Task: estimate the vdW-DF-cx result for RuCo (space group Pm-3m) (remark: without LO-TO splitting).
Answer: top zone-centre optical mode 211 1/cm

Task: estimate the DFT (LDA) result for MgCdSe2 (space group R3m) (remark: without LO-TO splitting).
Answer: top zone-centre optical mode 286 1/cm

Q: What does PET-OMAD-S (machine-learned potential) give for InN2Sc (space group P3m1) (on the lattice of InGaN2) (remark: without LO-TO splitting)?
A: The top zone-centre optical mode is 654 1/cm.

Task: estimate the DFT (PBE) result for Cl2MgNa4Te2 (space group I4/mmm) (-1.5% uniaxial strain along [110]) (remark: without LO-TO splitting).
Answer: top zone-centre optical mode 282 1/cm